First-principles data

At the r2SCAN meta-GGA level, Rb3KHg2F9 in P-3m1 shows a principal component of the electric field gradient at the mercury site of 4.14 ×10²¹ V/m² and a Hg-site field-gradient asymmetry parameter of 0.00.
According to r2SCAN meta-GGA, Ni8Ir2Ga in C2/m has a principal component of the electric field gradient at the iridium site of 3.15 ×10²¹ V/m², an Ir-site field-gradient asymmetry parameter of 0.64, a magnitude of e²qQ/h at the Ir site of 62.1 MHz and a highest ν_NQR(Ir) of 33.1 MHz.
According to r²SCAN+rVV10, Ba8AuO2 in C2/m, No. 12 has a principal component of the electric field gradient at the gold site of 22.1 ×10²¹ V/m², an Au-site field-gradient asymmetry parameter of 0.05, a magnitude of e²qQ/h at the Au site of 292 MHz and a highest ν_NQR(Au) of 146 MHz.
At the r2SCAN meta-GGA level, Hf2PtAu6 in C2/m, No. 12 shows a principal component of the electric field gradient at the hafnium site of 5.73 ×10²¹ V/m², a magnitude of e²qQ/h at the Hf site of 467 MHz, a highest ν_NQR(Hf) of 98.4 MHz, a principal component of the electric field gradient at the platinum site of -17.2 ×10²¹ V/m² and a Pt-site field-gradient asymmetry parameter of 0.27.
According to r2SCAN meta-GGA, La6IrO12 in R-3 has a principal component of the electric field gradient at the iridium site of 7.19 ×10²¹ V/m² and an Ir-site field-gradient asymmetry parameter of 0.00.
At the r²SCAN+rVV10 level, Ba2HgS5 in Pnma shows a principal component of the electric field gradient at the mercury site of -69.5 ×10²¹ V/m² and a Hg-site field-gradient asymmetry parameter of 0.06.
At the r2SCAN meta-GGA level, Ti6Pd5Au in Cmmm, No. 65 shows a principal component of the electric field gradient at the gold site of -12.8 ×10²¹ V/m², an Au-site field-gradient asymmetry parameter of 0.02, a magnitude of e²qQ/h at the Au site of 169 MHz and a highest ν_NQR(Au) of 84.4 MHz.
At the r2SCAN meta-GGA level, TaVPt2 in Cmmm, No. 65 shows a principal component of the electric field gradient at the platinum site of -13.5 ×10²¹ V/m² and a Pt-site field-gradient asymmetry parameter of 0.40.
According to r2SCAN meta-GGA, CaIrPtGa2 in P4/nmm, No. 129 has a principal component of the electric field gradient at the iridium site of -14.8 ×10²¹ V/m² and an Ir-site field-gradient asymmetry parameter of 0.00.
According to r2SCAN meta-GGA, NiPdAu2 in P4/mmm, No. 123 has a principal component of the electric field gradient at the gold site of -1.83 ×10²¹ V/m², an Au-site field-gradient asymmetry parameter of 0.62, a magnitude of e²qQ/h at the Au site of 24.1 MHz and a highest ν_NQR(Au) of 12.8 MHz.
According to r2SCAN meta-GGA, Sr6Ca3Ir in Cmcm has a principal component of the electric field gradient at the iridium site of -3.80 ×10²¹ V/m², an Ir-site field-gradient asymmetry parameter of 0.26, a magnitude of e²qQ/h at the Ir site of 75.0 MHz and a highest ν_NQR(Ir) of 37.9 MHz.
According to r2SCAN meta-GGA, CoRuIr2 in I4/mmm, No. 139 has a principal component of the electric field gradient at the cobalt site of -1.01 ×10²¹ V/m², a magnitude of e²qQ/h at the Co site of 10.3 MHz and a highest ν_NQR(Co) of 2.20 MHz.
At the r2SCAN meta-GGA level, LaRhPtSb2 in P4/nmm, No. 129 shows a principal component of the electric field gradient at the platinum site of -5.74 ×10²¹ V/m² and a Pt-site field-gradient asymmetry parameter of 0.00.
According to r2SCAN meta-GGA, Ni3PtZn4 in Pmmm, No. 47 has a principal component of the electric field gradient at the platinum site of 15.3 ×10²¹ V/m² and a Pt-site field-gradient asymmetry parameter of 0.01.
According to r²SCAN+rVV10, NaHgScCl6 in P-31c has a principal component of the electric field gradient at the mercury site of 3.31 ×10²¹ V/m², a Hg-site field-gradient asymmetry parameter of 0.00, a magnitude of e²qQ/h at the Hg site of 31.0 MHz and a highest ν_NQR(Hg) of 15.5 MHz.
At the r2SCAN meta-GGA level, V5Au in Cmmm, No. 65 shows a principal component of the electric field gradient at the gold site of 28.0 ×10²¹ V/m², an Au-site field-gradient asymmetry parameter of 0.41, a magnitude of e²qQ/h at the Au site of 371 MHz and a highest ν_NQR(Au) of 190 MHz.